Simulation summary

| Compound | Symmetry | Case | Functional | Remark | Result |
|---|---|---|---|---|---|
| AsCoHf₂ | P2₁/m, No. 11 | (111) surface | r²SCAN | - | E_surf 1.61 J/m2 |
| Te₂Tl₃ | P-3m1, No. 164 | (10-11) surface, sites: 1 | RPA, on RPBE's structures | relaxed again to a c axis 8% longer than its try's | H adsorption energy (RPA) 0.41 eV |